DFT results

GGA-PBEsol run on Pb3STe2 (Immm), -1.5% (010) biaxial strain (remark: doubtful) finished: conduction-band effective mass = 0.13 m_e
HLE17 run on WTeO6 (P-3) finished: conduction-band effective mass = 0.60 m_e
rev-vdW-DF2 run on InGa2S3 (C2/m) finished: conduction-band effective mass = 0.28 m_e
MN15-L run on SnS2 (Fd-3m), at 3 GPa finished: conduction-band effective mass = 0.37 m_e
r²SCAN run on BaAl2Ga2O7 (P63/m), at 1.5 GPa finished: conduction-band effective mass = 0.39 m_e
r²SCAN run on HfH2S2 (C2/m), on the lattice of HfH2Se2 (remark: doubtful) finished: conduction-band effective mass = 0.75 m_e
GGA-PBEsol run on MgZn3S2Te2 (R3m) finished: conduction-band effective mass = 0.13 m_e
r²SCAN run on Gd2CN2O2 (P-3m1), -0.75% (0001) biaxial strain (remark: doubtful) finished: conduction-band effective mass = 3.33 m_e
rev-vdW-DF2 run on Mo3SSe5 (Cm), +1.5% biaxial strain in the (001) plane, other dimensions held (remark: doubtful) finished: conduction-band effective mass = 0.65 m_e
GGA-PBEsol run on SrH4O2Br2 (C2/m) finished: conduction-band effective mass = 0.44 m_e
GGA-PBEsol run on Ba2BiNbO6 (I4/m) finished: conduction-band effective mass = 0.56 m_e
LDA run on PbAs2S4 (R-3m) finished: conduction-band effective mass = 0.17 m_e
HSE06+D3 run on carbon dioxide (Pbcn) finished: conduction-band effective mass = 0.71 m_e
r2SCAN+rVV10 run on Ge6SnSe8 (R-3), +3.6% [1-100]/[0001] shear strain finished: conduction-band effective mass = 0.67 m_e
mBJ run on Ag5Se2Cl (C2/m) finished: conduction-band effective mass = 0.30 m_e
rVV10 run on C14H8Se2 (Pbca) finished: conduction-band effective mass = 2.27 m_e
HSE06 run on Li4CdN2 (C2/m) (remark: doubtful) finished: conduction-band effective mass = 0.56 m_e
SCAN run on AlGaN2 (P3m1), -1.2% strain applied along the [0001] axis finished: conduction-band effective mass = 0.24 m_e
r²SCAN run on Cs2NaBi (P63/mmc) finished: conduction-band effective mass = 0.14 m_e
r²SCAN run on Zn3Hg2S4Se (I-4m2) finished: conduction-band effective mass = 0.11 m_e
SOGGA11 run on FeC6Si2N6 (P-3m1) (remark: doubtful) finished: conduction-band effective mass = 2.13 m_e
rev-vdW-DF2 run on WMo3S2Te6 (Imm2), +0.5% biaxial strain in the (010) plane finished: conduction-band effective mass = 0.65 m_e
r2SCAN+D3(BJ) run on Zr2Pt2S6TeSe (P1) (remark: doubtful) finished: conduction-band effective mass = 0.39 m_e
GGA-PBEsol run on ScGa3Al3N7 (Cm), -4.5% strain applied along the [010] axis finished: conduction-band effective mass = 0.29 m_e
GGA-PBEsol run on TlGaF6 (R-3), at the lattice parameters of InGaF6 finished: conduction-band effective mass = 0.55 m_e
WC run on Pb2Lu2O5 (P4/mmm) finished: conduction-band effective mass = 0.25 m_e
GGA-PBEsol run on titanium(IV) oxide (I4_1/a), at the lattice parameters of NbO2 finished: conduction-band effective mass = 1.23 m_e [expt.: unstrained TiO2 (anatase, I41/amd): electron mass 1 m_e (approximate)]
LDA run on CsNa2TaSe3O (Cm), at 3 GPa (remark: doubtful) finished: conduction-band effective mass = 1.54 m_e
GGA-PBEsol run on Na2AlH5 (P4/mmm) finished: conduction-band effective mass = 0.43 m_e
r²SCAN run on Mg6TiSe8 (Fm-3m) finished: conduction-band effective mass = 1.23 m_e
TASK run on Y2SnTe4 (Cm), at 1.5 GPa (remark: doubtful) finished: conduction-band effective mass = 0.42 m_e
rVV10 run on C6H18Cr2N12 (R-3), at 2 GPa finished: conduction-band effective mass = 3.80 m_e